We ran HSE on Mg6S3OSe2 (P1) and found that its crystal density is 2.685 g/cc, its average nearest-neighbor distance is 2.276 Å, its a is 6.760 Å, its b is 6.768 Å, its length of lattice vector c is 6.829 Å and its S–neighbour distance averaged over the 4 closest atoms is 2.449 Å.
We ran GGA-PBEsol on tantalum cobalt germanide (TaCoGe) (P63mc) and found that its crystal density is 12.24 g/cc, its average nearest-neighbor distance is 2.428 Å, its a is 4.005 Å, its length of lattice vector c is 6.104 Å and its mean Ta-site bond distance (CN = 14) is 2.830 Å.
When cobalt platinum silicide (Co3PtSi4) (R3) is calculated with r²SCAN, the crystal density is 8.761 g/cc, the average nearest-neighbor distance is 2.340 Å, the a is 6.349 Å, the length of lattice vector c is 7.888 Å and the mean Pt-site bond distance (CN = 13) is 2.613 Å.
We ran GGA-PBEsol on Al2AsPSe6Te2 (P1) and found that its crystal density is 4.545 g/cc, its average nearest-neighbor distance is 2.370 Å, its a is 6.359 Å, its b is 6.597 Å, its length of lattice vector c is 7.933 Å and its mean Al-site bond distance (CN = 4) is 2.475 Å.
When NaK2I3 (I4/mmm) is calculated with r²SCAN, the crystal density is 3.236 g/cc, the average nearest-neighbor distance is 3.360 Å, the a is 4.903 Å, the length of lattice vector c is 20.57 Å and the mean I-site bond distance (CN = 6) is 3.456 Å.
When GaGeAs (R-3m) is calculated with r²SCAN, the crystal density is 5.236 g/cc, the average nearest-neighbor distance is 2.451 Å, the a is 4.004 Å, the length of lattice vector c is 29.78 Å and the mean As-site bond distance (CN = 4) is 2.468 Å.
We ran r²SCAN on La2Ag2ZnHgGa4 (C222) and found that its crystal density is 8.215 g/cc, its average nearest-neighbor distance is 2.706 Å, its a is 6.266 Å, its b is 10.73 Å, its length of lattice vector c is 6.242 Å and its Zn–neighbour distance averaged over the 4 closest atoms is 2.567 Å.
When Mo2PtB2 (Immm) is calculated with r²SCAN, the crystal density is 11.84 g/cc, the average nearest-neighbor distance is 2.076 Å, the a is 3.246 Å, the b is 4.760 Å, the length of lattice vector c is 7.416 Å and the mean Pt-site bond distance (CN = 4) is 2.212 Å.
We ran r²SCAN on the Y-Pd-Al compound YPd2Al3 (P6/mmm) and found that its crystal density is 6.069 g/cc, its average nearest-neighbor distance is 2.691 Å, its a is 5.364 Å, its length of lattice vector c is 4.201 Å and its mean Pd-site bond distance (CN = 6) is 2.610 Å.
We ran r²SCAN on La3PSeS (C2) and found that its crystal density is 5.665 g/cc, its average nearest-neighbor distance is 2.967 Å, its Se–neighbour distance averaged over the 6 closest atoms is 3.058 Å and its S–neighbour distance averaged over the 6 closest atoms is 3.005 Å.
When ordered In0.75Ga0.25Sb (R-3m) is calculated with r²SCAN, the crystal density is 6.918 g/cc, the average nearest-neighbor distance is 2.975 Å, the a is 4.261 Å, the length of lattice vector c is 41.28 Å and the mean Sb-site bond distance (CN = 6) is 3.003 Å.
We ran r²SCAN on Na4Be4As3P (Imm2) and found that its crystal density is 2.908 g/cc, its average nearest-neighbor distance is 2.472 Å, its a is 3.780 Å, its b is 17.70 Å, its length of lattice vector c is 6.548 Å and its P–neighbour distance averaged over the 3 closest atoms is 2.150 Å.
When CdMg7O8 (P3m1) is calculated with r²SCAN, the crystal density is 3.459 g/cc, the average nearest-neighbor distance is 1.982 Å, the a is 6.644 Å, the length of lattice vector c is 5.157 Å and the mean Cd-site bond distance (CN = 4) is 2.171 Å.
We ran r²SCAN on indium bismuth nitride (In4BiN3) (P-43m) and found that its crystal density is 7.339 g/cc, its average nearest-neighbor distance is 2.318 Å, its a is 5.437 Å, its N–neighbour distance averaged over the 4 closest atoms is 2.265 Å and its Bi–neighbour distance averaged over the 4 closest atoms is 2.686 Å.
When NiAsS (Pmn21) is calculated with r²SCAN, the crystal density is 5.852 g/cc, the average nearest-neighbor distance is 2.302 Å, the a is 3.557 Å, the b is 4.687 Å, the length of lattice vector c is 5.641 Å and the mean S-site bond distance (CN = 4) is 2.336 Å. Measurements on NiAsS (gersdorffite, P213) find a density of 5.964 g/cm³ (299 K, X-ray diffraction).
We ran r2SCAN+D3(BJ) on indium sulfide (InS) (R3m) and found that its crystal density is 4.623 g/cc, its average nearest-neighbor distance is 2.521 Å, its a is 3.870 Å, its length of lattice vector c is 24.40 Å and its mean S-site bond distance (CN = 3) is 2.521 Å. Experimentally, InS (Pnnm) has a density of 5.18 g/cm³.